Computed values

Crystal  Space group  Case  Theory  Remark  Result
4H-SiC  P63mc  F on C's site next to Sc on Si's site, 4H polytype, charge -1, spin 1/2, on the hexagonal site of Si and the quasi-cubic site of C, about Cs symmetry, nucleus: Sc with 1 F at 2.02 Å and 3 C at 2.13 to 2.17 Å, part of the defect and with the most spin  PBEsol on HSE06 geometries  not checked against measurements  e²qQ/h of ⁴⁵Sc 11.6 MHz
wurtzite AlN  P6₃mc, no. 186  complex formed by the N self-interstitial and Sc incorporated on the Al sublattice, charge +1, spin 1, about Cs symmetry, nucleus: Sc with 6 N at 2.02 to 2.55 Å, part of the defect, 2.14 Å from the atom with the most spin  hybrid DFT (HSE06)  not checked against measurements  e²qQ/h of ⁴⁵Sc -39.9 MHz; EFG asymmetry (Vxx − Vyy)/Vzz 0.26
wurtzite GaN  P6₃mc, no. 186  complex formed by F at an interstitial site and Sc incorporated on the Ga sublattice, charge 0, spin 1/2, about Cs symmetry, nucleus: Sc with 1 F at 1.94 Å and 4 N at 2.04 to 2.46 Å, part of the defect, 3.12 Å from the atom with the most spin  r2SCAN on HSE06 geometries  not checked against measurements; this charge is never the stable one  e²qQ/h of ⁴⁵Sc -51.3 MHz
hexagonal La2O3  P-3m1  Sc on La's site, charge +1, spin 1/2, about Cs symmetry, nucleus: Sc with 4 O at 1.99 to 2.02 Å, part of the defect, 3.15 Å from the atom with the most spin  DD-PBE0 on HSE06 geometries  not checked against measurements  e²qQ/h of ⁴⁵Sc -31.8 MHz
HfO2  Pca21  N on O's site next to Sc on Hf's site, charge +3, spin 1/2, on the O site with 3 Hf at a mean 2.10 Å, about C1 symmetry, nucleus: Sc with 6 O at 1.96 to 2.27 Å and 1 N at 2.29 Å, part of the defect, 2.29 Å from the atom with the most spin  hybrid DFT (HSE06)  not checked against measurements; the electron may be partly the host's own  e²qQ/h of ⁴⁵Sc -32.8 MHz; EFG asymmetry (Vxx − Vyy)/Vzz 0.46